Simulation summary

| formula | case | method | remark | thermodynamic transition level ε(0/-1) relative to the valence band maximum of amorphous InGa3Zn2O8 [eV] |
|---|---|---|---|---|
| interstitial O near the a-Al2O3/a-InGa3Zn2O8 interface | 2.9 Å into the amorphous Al2O3 from interface 2, bonded to 4 Al at charge +2, bonded to 3 Al at charge -2 | TASK | one site in one model; a metastable level in HSE06; the glass itself may hold the carrier; the same calculation in HSE06 missed its lab check | 0.88 |